DFT results

With PBE, we obtain for the Va_Zn⁰ defect in ordered Cd₀.₅Zn₀.₅S [P3m1] (36 atoms per supercell) (remark: doubtful: the moment doesn't fit the electron count, so bands are partly filled on this k-mesh) a total spin magnetic moment of the cell of 0.887 Bohr magnetons and a max. atomic spin moment ms of 0.114 Bohr magnetons. Calculations on a (11-20) slab of ordered Cd₀.₆Hg₀.₄S₀.₈Se₀.₂ [R3m] (4.2 Å thick) with PBEsol+D3 (remark: doubtful: it includes the strain energy of another functional's geometry) yield a surface formation energy of 0.49 J m⁻². Calculations on the Nb_W⁰ defect (next to 8 W) in NbW₃ [P4/mmm] (32 atoms per supercell) with PBEsol yield an electronic DOS in a window of about ±0.4 eV centered on the Fermi energy of 0.432 states/eV per atom. With LDA, we obtain for a 2D sheet of WMo₂S₄Se₂ [Cm] (2 ML) a calculated minimum direct energy gap of 1.481 eV. With PBEsol, we obtain for a neutral Ti vacancy (site 2 of 2) in HfTiN2 [P2/m] (24-atom cell, from the pure elements) (remark: doubtful: it includes the strain energy of another functional's geometry) a ΔEf of 2.88 eV. With GFN1-xTB (tight binding), we obtain for the Ge_Si⁰ defect (site 4 of 4) in ordered Ge₀.₂Si₀.₈C [P3m1] (40 atoms per supercell) a calculated largest gap near EF of 2.343 eV and a calculated HOMO-LUMO gap of 2.343 eV. Calculations on a (100) slab of ordered SrHf₀.₅Ti₀.₅O₃ [I4/m] (11.3 Å thick) with PBE yield an electron affinity of 3.14 eV. With HSE06, we obtain for a 2D sheet of V₂MoO₈ (remark: doubtful) an electron affinity of 6.88 eV. Calculations on Si substituting for Ga in a sheet of GaSe (1 in 18) with PBEsol yield a substitution energy of 1.74 eV. Calculations on the (11-20) surface of ZrTaCN [P3m1] (6.3 Å film) with PBE yield an electronic DOS in a window of about ±0.2 eV centered on the Fermi energy of 0.480 states/eV per atom. Calculations on HfTaC2 [P4/mmm] with PBEsol yield an enthalpy of formation of -0.87 eV per atom. With PBEsol, we obtain for the Mo_Ti defect (site 1 of 2) in Ti₂HfCN₂ [Imm2] (1/10 substitution) a substitution energy of 2.46 eV.